{"compound": "AgHgPO4", "space_group": "Fdd2", "system": "Cr on P's site", "method": "r²SCAN, against HSE06's band edges", "defect's donor level, below the conduction-band bottom [eV]": 0.48, "defect's deepest level, from the nearer band edge [eV]": 0.48}
{"compound": "Cd2P4SiSn", "space_group": "I-4, no. 82", "system": "gallium substituting for silicon (Ga_Si)", "method": "r²SCAN, against HSE06's band edges", "defect's donor level, below the conduction-band bottom [eV]": 1.76, "defect's acceptor level, above the valence-band top [eV]": 0.19, "defect's deepest level, from the nearer band edge [eV]": 0.19}
{"compound": "Cd2MgTe3", "space_group": "Cc, no. 9", "system": "interstitial zinc atom (Zn_i)", "method": "r²SCAN+rVV10, against HSE06's band edges", "defect's donor level, below the conduction-band bottom [eV]": 0.82, "defect's deepest level, from the nearer band edge [eV]": 0.82}
{"compound": "MgZn2S3", "space_group": "Cmc21", "system": "S vacancy", "method": "r²SCAN, against HSE06's band edges", "defect's donor level, below the conduction-band bottom [eV]": 1.95, "defect's acceptor level, above the valence-band top [eV]": 3.35, "defect's deepest level, from the nearer band edge [eV]": 1.87}
{"compound": "Al2CO (aluminum monoxycarbide)", "space_group": "R-3m, no. 166", "system": "interstitial iron atom (Fe_i)", "method": "r²SCAN, against HSE06's band edges", "defect's donor level, below the conduction-band bottom [eV]": 1.29, "defect's deepest level, from the nearer band edge [eV]": 0.47}
{"compound": "Ca2Ge7O16", "space_group": "P-4b2, no. 117", "system": "copper substituting for calcium (Cu_Ca)", "method": "r²SCAN, against HSE06's band edges", "defect's donor level, below the conduction-band bottom [eV]": 4.18, "defect's acceptor level, above the valence-band top [eV]": 3.60, "defect's deepest level, from the nearer band edge [eV]": 1.46}
{"compound": "Cl7RhSe2", "space_group": "P21/c, no. 14", "system": "calcium substituting for rhodium (Ca_Rh)", "method": "r²SCAN+rVV10, against HSE06's band edges", "defect's donor level, below the conduction-band bottom [eV]": 2.26, "defect's acceptor level, above the valence-band top [eV]": 1.75, "defect's deepest level, from the nearer band edge [eV]": 1.49}
{"compound": "O5Pb3Ti", "space_group": "P21, no. 4", "system": "chromium substituting for titanium (Cr_Ti)", "method": "r²SCAN, against HSE06's band edges", "defect's donor level, below the conduction-band bottom [eV]": 1.90, "defect's acceptor level, above the valence-band top [eV]": 2.98, "defect's deepest level, from the nearer band edge [eV]": 1.66, "peak of the defect's emission [eV]": 1.07, "defect's classical barrier to capture [eV]": 0.34}